DFT results

ωB97X-D3(BJ) predicts that gaseous Sc(OH)(OiPr)2⁺ (doublet, cation of: hydroxodiisopropoxoscandium) has a Hirshfeld charge on the Sc atom of 0.90 e, a Hirshfeld charge on the hydroxo ligand of -0.21 e, a least positive Hirshfeld charge on one isopropoxo ligand of -0.10 e, a most positive Hirshfeld charge on one isopropoxo ligand of 0.41 e, a Hirshfeld spin population on the Sc atom of 0.01 and a Hirshfeld spin population on the hydroxo ligand of 0.01.